formula & symmetry & method & result \\
\hline
Bi2SbAsSeTe5 & Pm & PBE+D3(BJ) & mean interatomic distance between antimony and its 6 nearest neighbouring atoms 3.034 angstrom; mean interatomic distance between arsenic and its 6 nearest neighbouring atoms 2.911 angstrom \\
Cs2NbSbW2O12 & C2/m & GGA-PBEsol & mean interatomic distance between antimony and its 6 nearest neighbouring atoms 1.981 angstrom; mean interatomic distance between niobium and its 6 nearest neighbouring atoms 1.971 angstrom \\
Bi$_{4}$Sb$_{3}$AsSe$_{6}$Te$_{6}$ & Pm & PBE+D3(BJ) & mean interatomic distance between antimony and its 6 nearest neighbouring atoms 2.990 angstrom; mean interatomic distance between arsenic and its 6 nearest neighbouring atoms 2.885 angstrom \\
Ge$_{2}$ScSb$_{3}$Se$_{4}$Te$_{4}$ & C222 & GGA-PBE & mean interatomic distance between antimony and its 6 nearest neighbouring atoms 2.965 angstrom \\
BiSb$_{3}$Se$_{2}$Te$_{4}$ & Pm & GGA-PBE & mean interatomic distance between antimony and its 6 nearest neighbouring atoms 3.069 angstrom \\
Sb$_{4}$Se$_{3}$Te$_{3}$ & C2/m & r2SCAN+D3(BJ) & mean interatomic distance between antimony and its 6 nearest neighbouring atoms 2.983 angstrom \\
Ge$_{2}$Sc$_{3}$SbSe$_{4}$Te$_{4}$ & C222 & GGA-PBE & mean interatomic distance between antimony and its 6 nearest neighbouring atoms 2.966 angstrom \\
Sr5SbP2O12 & P2/m & GGA-PBE & mean interatomic distance between antimony and its 6 nearest neighbouring atoms 2.162 angstrom; mean interatomic distance between phosphorus and its 6 nearest neighbouring atoms 1.778 angstrom \\
YSbO$_{4}$ & P2/c & GGA-PBE & mean interatomic distance between antimony and its 6 nearest neighbouring atoms 2.029 angstrom \\
Y4Bi2NbSbO14 & C2/m & GGA-PBE & mean interatomic distance between antimony and its 6 nearest neighbouring atoms 1.986 angstrom; mean interatomic distance between niobium and its 6 nearest neighbouring atoms 1.985 angstrom \\